DFT results

Compound & Symmetry & Case & Theory & Remark & Result \\
\hline
Mg₃La₃Cu₃As₂P₄ & Cm, No. 8 & - & AM05 & doubtful: it includes the strain energy of another functional's geometry & heat of formation -0.86 eV per atom \\
ScMoO2 & R-3m & - & GGA-PBEsol & - & electronic density of states near the Fermi level (within about 0.2 eV) 0.470 states/eV per atom; average Fermi velocity 4.794 10⁵ m/s \\
strontium mercury oxide SrHgO₂ & R3̄m, No. 166 & neutral Hg vacancy defect (VHg), 28-atom cell & HSE & - & computed energy gap between occupied and unoccupied states 2.483 eV; net spin magnetization integrated over the cell 2 μB; largest single-site spin moment (m_max) 0.733 μB \\
yttrium gold copper silicide Y₂AuCuSi₂ & P6̄m2, No. 187 & (112̄0) facet, 6.3 Å film & r²SCAN & - & specific surface energy 1.62 J m-2 \\
vanadium iridium telluride V₂IrTe₆ & C2/m, No. 12 & (100) facet, 9.6 Å film & SevenNet-l3i5 (machine-learned potential) & - & specific surface energy 0.35 J m-2 \\
calcium thallium bromide CaTl₂Br₄ & C2/m, No. 12 & (100) facet, 12.2 Å film & r²SCAN & - & specific surface energy 0.10 J m-2 \\
hafnium tin sulfide HfSnS₄ & Pmc2₁, No. 26 & - & PET-OMAD-S+D3(BJ) (machine-learned potential) & - & heat of formation -1.10 eV per atom \\
RaBiO2I & C2/c & S substituting for O, 1 in 12 & HSE & - & computed largest energy gap near the Fermi level 3.761 eV; computed energy gap between occupied and unoccupied states 3.761 eV \\
pyrite-type IrO₂ & - & substitutional Cl on the O site (ClO), 1 in 16 & SevenNet-l3i5 (machine-learned potential) & - & ΔE_sub 2.54 eV \\
tungsten vanadium sulfide WVS₄ & P6̄m2, No. 187 & substitutional Fe on the vanadium site (Fe_V), 1 in 4 & rev-vdW-DF2 & - & electronic density of states near the Fermi level (within about 0.4 eV) 0.188 states/eV per atom; net spin magnetization integrated over the cell 0.003 μB; largest single-site spin moment (m_max) 0.001 μB \\
NpRh2Ge2 & I4/mmm & - & r2SCAN+SOC & - & electronic density of states near the Fermi level (within about 0.2 eV) 0.665 states/eV per atom; largest single-site spin moment (m_max) 3.725 μB; highest atom-resolved orbital moment mL in absolute value 1.593 μB \\
ordered Hf₁.₅Zr₀.₅O & C2/m, No. 12 & - & MACE-MPA-0 (machine-learned potential) & - & volume 15.5 Å³/atom \\
calcium manganese rhodium phosphide CaMnRhP₂ & I4̄m2, No. 119 & neutral Rh vacancy defect (VRh), 25-atom cell & PBEsol+DMFT & - & largest local d moment surviving at long times in the paramagnet 0.669 μB; largest unscreened (instantaneous) d-shell local moment 2.024 μB \\
CaSnGeP₂ & R3m, No. 160 & - & r2SCAN+rVV10 & - & volume 22.3 Å³/atom \\
NbMo₃S₄Se₄ & Pmm2, No. 25 & substitutional Cl on the S site (ClS) (next to 3 Mo), 1 in 16 & r2SCAN+D3(BJ) & - & lattice parameter a 3.278 angstrom; cell parameter along the b axis 12.52 angstrom; unit-cell parameter c 5.673 angstrom; average bond length at the dopant site (3 nearest neighbors) 2.487 angstrom; volume change per atom -0.376 % \\
intermetallic LaPd₂Ga(112̄0) surface & R3̄m, No. 166 & 13.1 Å film & GGA-PBEsol & - & electronic density of states near the Fermi level (within about 0.2 eV) 0.584 states/eV per atom \\